Calculated properties

Within DFT (LDA), Fr1 In1 Te2 (P6_3/mmc) is found to have an atomic volume of 36 Å^3/atom.